## CdMgAl4O8 [No. 216]
PBEsol results
E_f: -2.80 eV/atom

## diamond cubic Si [Fd-3m], (110) surface, 5.8 Å film, hydrogen-capped
vdW-DF-cx results
calculated band-gap energy: 1.52 eV
observed: bulk Si (diamond structure, Fd-3m): band gap 1.1 eV (0 K)

## HfTiZr2O8 [No. 21]
MACE-MPA-0+D3(BJ) (machine-learned potential) results
Hill-averaged shear modulus G_H: 39.45 GPa
E_Hill: 109.6 GPa
formation energy referenced to the I-4m2 phases of HfZrO4 and TiZrO4: 1.678 meV/atom

## magnesium germanium nitride(11-20) [No. 156], 9.7 Å thick film
PBE results
E_vac − E_CBM: 4.15 eV

## AlGa2B3P6 [No. 8]
PET-MAD-S 1.6+D3(BJ) (machine-learned potential) results
bulk modulus: 109 GPa

## Bi6SeS2Te6, 2D sheet
HSE06@PBE results
calculated band-gap energy: 1.47 eV

## PtGa [No. 198], neutral Pt_Ga defect, Ga-rich limit, 32-atom supercell
PBE results
E_f: 2.86 eV

## Y2BNBr2 [No. 8], 2D sheet, number of layers: 2
LDA results
near-Fermi-level density of states (DOS, window half-width ≈ 0.2 eV): 0.340 states/eV per atom

## CuPt-ordered In2PAs, neutral As_i defect, supercell of 28 atoms
PBEsol results
remark: doubtful: the moment doesn't fit the electron count, so bands are partly filled on this k-mesh
total spin magnetic moment of the cell: 0.750 μB
maximum spin magnetic moment on a single atom: 0.144 μB

## FeB-type zirconium monosilicide(100), 10.4 Å thick film
PBEsol results
surface energy γ: 2.59 J/m²

## baddeleyite-type NbNO(001) [No. 14], 10.2 Å thick film
PBEsol results
ionisation energy: 6.90 eV

## hafnium zirconate(001) [No. 4], 10.4 Å thick film
WC results
remark: doubtful: it includes the strain energy of another functional's geometry
surface energy γ: 2.36 J/m²

## MnP-type palladium monosilicide, C_Si defect, on 1 of 16 sublattice sites
PET-OMat-S (machine-learned potential) results
ΔE_sub: 3.25 eV

## CdHg3S4 [No. 215]
r2SCAN results
atomic volume: 26.1 Å^3/atom

## MnFe2Ni3(110) [No. 47], 8.1 Å thick film
PBEsol results
near-Fermi-level density of states (DOS, window half-width ≈ 0.2 eV): 0.939 states/eV per atom
near-E_F spin polarization: -35.28 %
maximum spin magnetic moment on a single atom: 3.562 μB

## SnGeTe2(010) [No. 8], 8.6 Å thick film
PBEsol results
ionisation energy: 4.48 eV

## CdZnTe2 [No. 160], Ag_Zn defect, on 1 of 7 sublattice sites
PBE results
ΔE_sub: 1.09 eV

## rhombohedral lanthanum oxide fluoride, neutral Cu_i defect, supercell of 24 atoms
r2SCAN results
total spin magnetic moment of the cell: 1 μB
maximum spin magnetic moment on a single atom: 0.219 μB

## CaNiPI [No. 160]
PET-OMat-S (machine-learned potential) results
remark: doubtful: it includes the strain energy of another functional's geometry
E_f: -0.75 eV/atom

## HfMoP [P-62m], (10-10) surface, 12.0 Å film
PBE results
remark: doubtful
near-Fermi-level density of states (DOS, window half-width ≈ 0.2 eV): 0.560 states/eV per atom

## In3Ga2P2As3(11-20) [No. 160], 4.1 Å thick film
PBEsol results
ionisation energy: 5.29 eV

## In2PSb [No. 156]
PBEsol results
near-Fermi-level density of states (DOS, window half-width ≈ 0.4 eV): 0.073 states/eV per atom

## HgZnS2 [No. 156]
Stillinger-Weber (force field) results
C44: 22.89 GPa
isotropic Poisson ratio (VRH): 0.354
longitudinal wave velocity of the polycrystalline aggregate: 4.497 km s⁻¹
transverse elastic wave velocity in the polycrystal: 2.138 km s⁻¹
elastic Debye temperature θ_D: 254.4 K

## K2WO4 [C2/m]
BLYP results
calculated band-gap energy: 4.73 eV

## SrTiTe3 [P63/mmc]
MACE-MPA-0 (machine-learned potential) results
atomic volume: 30.4 Å^3/atom

## molybdenum dinitride [No. 194]
LDA results
calculated largest E_g near the Fermi energy: 1.061 eV
calculated E_LUMO − E_HOMO: 1.061 eV

## ZnSnCTe(11-20) [No. 160], 5.6 Å thick film
PBEsol results
surface energy γ: -0.33 J/m²

## MgZnO2 [Pmn21], Mn substituting for Zn, 1 in 8
PBEsol results
cell length a: 3.273 Å
lattice constant b: 5.621 Å
cell length c: 5.184 Å
mean dopant–neighbour distance over the 4 closest atoms: 2.026 Å
change in cell volume per atom: 0.568 %

## KNaI2 [No. 166], Cl_I defect, on 1 of 14 sublattice sites
PBEsol results
cell length a: 4.685 Å
cell length c: 23.24 Å
mean dopant–neighbour distance over the 6 closest atoms: 3.123 Å
change in cell volume per atom: -2.238 %

## antifluorite dilithium oxide(111), 5.3 Å thick film
MS2 results
remark: doubtful: it includes the strain energy of another functional's geometry
surface energy γ: 0.60 J/m²

## cubic cadmium(II) selenide(110) [No. 216], 6.5 Å thick film
PBE+D4 results
calculated band-gap energy: 1.46 eV
observed: bulk CdSe (zincblende, F-43m): band gap 1.7 eV (300 K)

## CoFe7N2 [No. 123]
r2SCAN results
near-Fermi-level density of states (DOS, window half-width ≈ 0.4 eV): 0.735 states/eV per atom
near-E_F spin polarization: -77.11 %
maximum spin magnetic moment on a single atom: 3.088 μB